Simulation summary

formula & space group & functional & remark & result \\
\hline
orthorhombic IrRhCr$_{2}$ & Cmmm, orthorhombic & r2SCAN meta-GGA & - & states at the Fermi level 1.08 per eV per atom \\
hexagonal AlMgPm$_{3}$S$_{7}$ & P6$_{3}$, hexagonal & r2SCAN shifted to the HSE06 gap & 4f levels left out & onset of direct absorption at 1 per μm 3.81 eV; calculated onset above band gap 0.35 eV; onset of direct absorption at 10 per μm 4.03 eV; direct absorption at 589 nm 0.00 per μm; efficiency of an ideal solar cell 0.5 μm thick by direct absorption 0.3 % \\
orthorhombic MgCaSb$_{2}$ & Pnma, orthorhombic & r2SCAN+rVV10 & - & colour CIELAB (L*) 67; colour CIELAB (a*) 5; colour CIELAB (b*) -7; colour CIELAB (C*) 9 \\
tetragonal Au$_{2}$ZrSc & P4/mmm, tetragonal & r2SCAN meta-GGA & - & permittivity at 633 nm (ε1) -4.3; permittivity at 633 nm (ε2) 8.1 \\